* reaction Rh(acac)(cod)* → Rh(CH3C(O)CHC(CH2)O)(cod)* + H* on Rh(211) precovered with 11.2 H per nm², 1.78 nm² cell, acac: acetylacetonate, cod: 1,5-cyclooctadiene: rev-vdW-DF2 (remark: this method missed its lab check on clean surfaces' barriers; any barrier to entering the layer is left out) energy of the transition state relative to the gas-phase reactant -1.67 eV
* CH3OH* → CH3O* + H* on Ru(0001) precovered with 1.3 dmbd nm⁻², 1.59 nm² cell, dmbd: 2,3-dimethylbutadiene: RPBE//rev-vdW-DF2 (remark: any barrier to entering the layer is left out) energy of the transition state relative to the gas-phase reactant 0.79 eV
* reaction MoHCp(CO)3* → MoHCp(CO)2* + CO* on Mo(110) precovered with 9.1 CO per nm², A = 1.75 nm²: r2SCAN+rVV10//rev-vdW-DF2 (remark: the same calculation in rev-vdW-DF2 missed its lab check on clean surfaces' barriers; the saddle has no imaginary mode on a rigid slab; any barrier to entering the layer is left out) energy of the transition state relative to the gas-phase reactant -4.53 eV
* reaction Ir(MeCp)(cod)* → Ir(cod)* + (MeCp)* on Ir(111) precovered with 7.4 O per nm², 1.61 nm² cell, cod: 1,5-cyclooctadiene: rev-vdW-DF2 (remark: this method missed its lab check on clean surfaces' barriers; any barrier to entering the layer is left out; DFT didn't follow the whole path) energy of the transition state relative to the gas-phase reactant 0.16 eV